[DFT-PBEsol] cubic Co₇Rh (#225) (remark: without LO-TO splitting): highest zone-center phonon frequency = 267 cm-1
[DFT (r2SCAN)] rhombohedral GaAlN₂ (#166) (remark: without LO-TO splitting): highest zone-center phonon frequency = 716 cm-1
[DFT (r2SCAN)] rhombohedral PbSrSSe (#160) (remark: without LO-TO splitting): highest zone-center phonon frequency = 205 cm-1
[MACE-MPA-0 (machine-learned potential)] tetragonal Al₄V₅ (#139) (remark: without LO-TO splitting): highest zone-center phonon frequency = 301 cm-1